Simulation summary

Q: What does r2SCAN + transition-state theory give for interstitial H in amorphous In-Ga-Zn-O with an In:Ga:Zn atomic ratio of 1:4:1 (structure 7, 174 atoms per cell) (remark: a learned potential made the glass; the activation energy is too high, to judge by measurements)?
A: The common logarithm of the defect's diffusion coefficient in cm² s⁻¹, charge state +1, 100 °C is -17.9.

Q: What does HSE06 (relaxed in HSE06) + transition-state theory with r2SCAN prefactors give for interstitial H in amorphous In-Ga-Sn oxide (In:Ga:Sn = 4:1:1) (mean over samples) (remark: a learned potential made the glass; the activation energy is too high, to judge by measurements on In-Ga-Zn oxides)?
A: The common logarithm of the defect's diffusion coefficient in cm² s⁻¹, charge state +1, 100 °C is -19.5, the common logarithm of the defect's diffusion coefficient in cm² s⁻¹, charge state +1, 200 °C is -15.7, the common logarithm of the defect's diffusion coefficient in cm² s⁻¹, charge state +1, 300 °C is -13.1 and the common logarithm of the defect's diffusion coefficient in cm² s⁻¹, charge state +1, 400 °C is -11.4.

Task: estimate the r2SCAN + transition-state theory result for hydrogen interstitial (H_i) in amorphous In-W oxide with In:W = 14:1 (structure 1, 156 atoms per cell) (remark: a learned potential made the glass; the activation energy is too high, to judge by measurements on In-Ga-Zn oxides).
Answer: common logarithm of the defect's diffusion coefficient in cm² s⁻¹, charge state +1, 100 °C -18.9, common logarithm of the defect's diffusion coefficient in cm² s⁻¹, charge state +1, 200 °C -15.3 and common logarithm of the defect's diffusion coefficient in cm² s⁻¹, charge state +1, 300 °C -12.9

Task: estimate the HISS + transition-state theory with r2SCAN prefactors result for interstitial H in amorphous In-Ga-Zn-O with an In:Ga:Zn atomic ratio of 2:2:1 (structure 3, 168 atoms per cell) (remark: a learned potential made the glass; the activation energy is too high, to judge by measurements).
Answer: log₁₀ D<sub>eff</sub> (cm² s⁻¹) at 100 °C, accounting for trapping in charge state -1, with the Fermi level at the conduction-band minimum -18.9 and log₁₀ D<sub>eff</sub> (cm² s⁻¹) at 200 °C, accounting for trapping in charge state -1, with the Fermi level at the conduction-band minimum -15.3

Task: estimate the HSE06 + transition-state theory with r2SCAN prefactors result for hydrogen interstitial (H_i) in amorphous In-Ga oxide with In:Ga = 1:2 (averaged over samples) (remark: a learned potential made the glass; the activation energy is too high, to judge by measurements).
Answer: log₁₀ D<sub>eff</sub> (cm² s⁻¹) at 100 °C, accounting for trapping in charge state -1, with the Fermi level at the conduction-band minimum -18.9 and log₁₀ D<sub>eff</sub> (cm² s⁻¹) at 200 °C, accounting for trapping in charge state -1, with the Fermi level at the conduction-band minimum -15.2

Task: estimate the HSE06 + transition-state theory with r2SCAN prefactors result for interstitial H in amorphous In-W-Zn oxide (In:W:Zn = 3:1:2) (mean over samples) (remark: a learned potential made the glass; the activation energy is too high, to judge by measurements on In-Ga-Zn oxides).
Answer: log₁₀ D<sub>eff</sub> (cm² s⁻¹) at 100 °C, accounting for trapping in charge state -1, with the Fermi level at the conduction-band minimum -21.9, log₁₀ D<sub>eff</sub> (cm² s⁻¹) at 200 °C, accounting for trapping in charge state -1, with the Fermi level at the conduction-band minimum -17.5, log₁₀ D<sub>eff</sub> (cm² s⁻¹) at 300 °C, accounting for trapping in charge state -1, with the Fermi level at the conduction-band minimum -14.7 and log₁₀ D<sub>eff</sub> (cm² s⁻¹) at 400 °C, accounting for trapping in charge state -1, with the Fermi level at the conduction-band minimum -12.7

Q: What does HSE06 + transition-state theory with r2SCAN prefactors give for interstitial H in amorphous Ga-Zn oxide (Ga:Zn = 1:1) (mean over samples) (remark: a learned potential made the glass; the activation energy is too high, to judge by measurements)?
A: The log₁₀ D<sub>eff</sub> (cm² s⁻¹) at 100 °C, accounting for trapping in charge state -1, with the Fermi level at the conduction-band minimum is -16.9.

Task: estimate the DD-PBE0 + transition-state theory with r2SCAN prefactors result for interstitial H in amorphous In-Hf-Zn oxide (In:Hf:Zn = 3:1:2) (145-atom sample no. 1) (remark: a learned potential made the glass; the activation energy is too high, to judge by measurements on In-Ga-Zn oxides).
Answer: log₁₀ D<sub>eff</sub> (cm² s⁻¹) at 100 °C, accounting for trapping in charge state -1, with the Fermi level at the conduction-band minimum -23.6, log₁₀ D<sub>eff</sub> (cm² s⁻¹) at 200 °C, accounting for trapping in charge state -1, with the Fermi level at the conduction-band minimum -18.6, log₁₀ D<sub>eff</sub> (cm² s⁻¹) at 300 °C, accounting for trapping in charge state -1, with the Fermi level at the conduction-band minimum -15.4 and log₁₀ D<sub>eff</sub> (cm² s⁻¹) at 400 °C, accounting for trapping in charge state -1, with the Fermi level at the conduction-band minimum -13.1